Computed values

With rev-vdW-DF2, we obtain for the CCH2CHCCCHCHC adsorbate on Ir(100) a net Bader charge of the adsorbate of -0.88 e, an adsorption-induced work function shift Δφ for a surface area of 1.19 nm² per adsorbate of -1.10 eV and a top harmonic vibrational frequency of the adsorbed species of 3053 cm⁻¹. Calculations on SiH3* on O-precovered Ru(10-15), 8.9 O nm⁻² (1.35 nm² cell) with rev-vdW-DF2 (remark: the layer rearranges into a higher form than its reference, and a lower one may exist; the search may have missed a lower arrangement of the layer) yield a net Bader charge of the adsorbate of 0.23 e, a change in work function due to adsorption of -0.29 eV and a top harmonic vibrational frequency of the adsorbed species of 2157 cm⁻¹. With rev-vdW-DF2, we obtain for the CCHCCCHCHCC adsorbate on Rh(100) a net Bader charge of the adsorbate of -1.07 e, an adsorption-induced work function shift Δφ for a surface area of 1.16 nm² per adsorbate of -0.69 eV and a top harmonic vibrational frequency of the adsorbed species of 3087 cm⁻¹. Calculations on HNMe2 adsorbed on bare Si(111), with adatoms and rest atoms (2×2) (coverage 0.65 per nm², intact) with r²SCAN+rVV10 yield a net Bader charge of the adsorbate of 0.02 e and a change in vacuum level on adsorption of -1.34 eV.